First-principles data

surface reaction SiHN(C(CH3)(NCH3))(CH3)(ads) → Me-amd(ads) + SiH(ads) on Ru(10-15), Me-amd: N,N'-dimethylacetamidinate | optB88-vdW//rev-vdW-DF2 (remark: the same calculation in rev-vdW-DF2 missed its lab check; a lower path, on which other bonds change too, may exist) | reaction barrier measured from the adsorbed reactant: 0.88 eV